Computed values

clean β-Ga2O3(010) surface, surface Ga atom (bonded to 4 O; 0.7 Å below the adsorbate-free surface's top heavy atom) beside reacted AsH3 (split into AsH2 (on Ga) and H (on O)), coverage 0.73 per nm² by PBEsol ΔSCF on r²SCAN+rVV10 geometries (remark: its lab check passed, but had no case like this; the surface is metastable, as it has a lower form; other products may be lower) => Ga 2p3/2 binding energy shift relative to the substrate peak 0.90 eV